First-principles data

HSE06+D3 predicts that Ge1 S3 Sn2 (Pnma, No. 62) has a ν of the strongest IR band at the HSE06 level of 171 1/cm, a HSE06 IIR of the most intense line of 1688 km/mol per formula unit, a summed intensity of all IR-active modes per unit volume with the HSE06 hybrid functional of 34.33 km/mol per Å³, a HSE06 intensity of the strongest IR band as a share of the total IR intensity of 36 % and a maximum phonon frequency ω_max at Γ (HSE06, no NAC) of 318 1/cm.